amorphous oxide with a metal composition of In:Ga:Zn = 2:1:1, In atom (bonded to 5 O; 3.68 Å from the defect) at interstitial H (charge -1; as a hydroxyl; nearest metals Ga at 2.4 Å, Zn at 2.5 Å, In at 2.6 Å, Zn at 2.7 Å and Ga at 3.1 Å) | LAK on r2SCAN geometries (remark: such values missed their lab check, which had only other elements; a learned potential made the glass; metals trap two of the electrons, and in HSE06 such forms are almost never as stable as charge +1; includes a lasting rearrangement of the glass) | indium-115 quadrupolar coupling C_Q -209 MHz
amorphous InGaZnO4 of low density (5.24 g/cm³), In atom (bonded to 5 O; 3.69 Å from the defect) at interstitial H (charge +1; as a hydroxyl; nearest metals In at 2.6 Å, In at 2.7 Å, In at 2.7 Å, Zn at 2.7 Å and Zn at 3.6 Å) | LAK on r2SCAN geometries (remark: such values missed their lab check, which had only other elements; a learned potential made the glass) | indium-115 quadrupolar coupling C_Q 320 MHz